1. IrF2 adsorbed on Ir(211) with an N precoverage of 3.7 nm⁻², slab cell with a surface area of 1.09 nm²: RPBE//rev-vdW-DF2 (remark: the same calculation in rev-vdW-DF2 missed its lab check on clean surfaces; an adsorbed state may be short-lived) formation energy referenced to solid Ir and gas-phase HF and H2 0.96 eV, ΔE_ads relative to the clean surface (positive = weaker adsorption) 0.33 eV